| formula | symmetry | system | method | remark | result |
|---|---|---|---|---|---|
| Ir | Fm-3m, cubic | (3 -1 1) surface plane, unreconstructed, vicinal to (100) | RPBE on rescaled PBEsol geometries | not checked against measurements | surface energy 2.6 J/m² |
| gas-phase dissociation W(tBu)F5 → W(tBu)F4 + F | - | - | ωB97M-V//ωB97X-D3(BJ) | not checked against measurements | bond cleavage energy at 0 K 4.15 eV |
| H2O adsorbed on monolayer MoSe2 (freestanding) | - | coverage 0.66 per nm², intact | rev-vdW-DF2//r2SCAN+rVV10 | not checked against measurements | electronic adsorption energy ΔE_ads, exothermic negative -0.13 eV |
| corundum (Al2O3) | - | Hg at the Al position, charge -1, atom: O with 3 Al at 1.80 to 1.91 Å, 2.5 Å from the defect | r2SCAN ΔSCF | such values missed their lab check | binding-energy shift of the O 1s photoemission peak from its position in the defect-free material -1.20 eV; initial-state O 1s binding-energy shift with respect to the pristine crystal -1.05 eV; screening contribution to the O 1s binding-energy shift with respect to the pristine crystal -0.15 eV |
| wurtzite GaN | P63mc | As on N's site next to As on N's site, charge +2, atom: Ga with 2 N at 1.85 Å, 2 As at 2.33 Å and 1 Ga at 2.70 Å, 2.3 Å from the defect | PBEsol ΔSCF on r2SCAN geometries | such values missed their lab check, which had only other elements | binding-energy shift of the Ga 2p photoemission peak from its position in the defect-free material 1.21 eV |
| α-cristobalite SiO2(101) surface with 4.9 Cl atoms per nm² | - | recoil ejection of O from the surface, kick along the outward normal to the O atom, which has 2 O-Si bonds to the surface and lies 1.87 Å below the highest atom, 1.63 nm² cell at 0 K, one trajectory after a recoil of 11.28 eV | r2SCAN molecular dynamics | - | normal component of the O kinetic energy after 4.75 fs 9.34 eV; normal component of the O kinetic energy after 10.37 fs 5.37 eV; normal component of the O kinetic energy after 18.59 fs 2.02 eV; normal component of the O kinetic energy after 28.8 fs 1.13 eV; normal component of the O kinetic energy after 45.35 fs 0.58 eV; normal component of the O kinetic energy after 66.35 fs 0.39 eV |
| an isolated pair of neutral Ge and I atoms | - | lowest electronic state found, classical scattering by the repulsive part of the potential, by centre-of-mass energy | scalar-relativistic PBE0 | not checked against measurements | momentum transfer cross-section σmt at a collision energy of 100 eV 4.87 Å²; momentum transfer cross-section σmt at a collision energy of 300 eV 3.04 Å²; momentum transfer cross-section σmt at a collision energy of 1000 eV 1.69 Å²; momentum transfer cross-section σmt at a collision energy of 3000 eV 0.884 Å² |
| gaseous AlMe2(OtBu) | - | name: (tert-butoxo)dimethylaluminium | PBE0-D3(BJ)//ωB97X-D3(BJ) | not checked against measurements; the ion is at best metastable | electron affinity (adiabatic) 0.00 eV; vertical detachment energy (VDE) of the anion 0.79 eV |
| nitrogen incorporated in place of oxygen in an amorphous InGaZnO4 network quenched at 3 kelvin per picosecond | - | at an O site originally bonded to Ga at 1.85 Å, Zn at 1.97 Å, Zn at 2.14 Å, In at 2.21 Å, Fermi level at the conduction band minimum, against ½N2 and ½O2 | HISS | a learned potential made the glass; not checked against measurements, and a related check on crystals missed; a single hole may be bound too weakly; one site in one model | defect formation energy, q = 0 4.82 eV |
| Ag | Fm-3m | intrinsic stacking fault on (111), under 3% tensile strain along the plane's normal, counting the work against that constant stress | r²SCAN | not checked against measurements | fault energy per unit area 11.4 mJ/m² |
| aqueous conversion of [MoF3(OH)2(H2O)]⁻ (distorted octahedral, triplet) to [MoF3(OH)2]⁻ (trigonal bipyramidal, triplet) | - | balanced by liquid water | r2SCAN-D4/SMD//B3LYP-D4 with no outer waters | not checked against measurements | standard ΔG at 25 °C 5.7 kJ/mol |
| beta-Si3N4 | P6_3/m, hexagonal | C interstitial, charge +3, Cs symmetry, local vibrational mode: the 3rd highest of 3, in a phonon gap | r²SCAN | its lab check passed, but had no case like this; may lie within the host's longitudinal optical band | mode frequency (harmonic) 763 cm^-1; harmonic frequency with ¹³C substituted for ¹²C at the defect C atom 759 cm^-1 |